HSE06 run on TiO2 in Fd-3m finished: theoretical E_gap = 4.9 eV; vs experimental value: TiO2 (phase not stated): band gap = 3.0 eV (bulk)
HSE06 run on NbO2 in P21/c finished: theoretical E_gap = 1.2 eV; vs experimental value: NbO2 (I41/a): band gap = 0.88 eV
rev-vdW-DF2 run on LiPbO(OH) in Pmn21 finished: theoretical E_gap = 2.1 eV
r²SCAN run on PdCu3Be2 in P4/mmm finished: theoretical E_gap = 0.0 eV
HSE06 run on CaB2O3F2 in C2 finished: theoretical E_gap = 8.0 eV
HSE06 run on Cu2CdGeF8 in Cmmm finished: theoretical E_gap = 1.0 eV
HSE06 run on Li5CuI6 in P31m finished: theoretical E_gap = 4.5 eV
r²SCAN run on CaHfRh2 in Fm-3m finished: theoretical E_gap = 0.0 eV
HSE06 run on TlNi2S3 in R-3m finished: theoretical E_gap = 1.2 eV
HSE06 run on Li4CuSbO5 in C2/m finished: theoretical E_gap = 3.4 eV
HSE06 run on TlOCN in Ima2 finished: theoretical E_gap = 3.4 eV
HSE06 run on Sr2AuAs in Fm-3m finished: theoretical E_gap = 0.8 eV